| Crystal | Case | Functional | Remark | Isotropic ⁹¹Zr hyperfine coupling a [MHz] |
|---|---|---|---|---|
| monoclinic ZrO2 | Hf_Zr-La_Zr pair, charge 0, spin 1/2, about C1 symmetry, nucleus: Zr with 7 O at 2.01 to 2.35 Å, 2.12 Å from the atom with the most spin | DD-PBE0 on HSE06 geometries | a lower, rearranged state exists; the isotropic part is numerically unsure by about 3 MHz; the isotropic part lacks core polarization | 13.5 |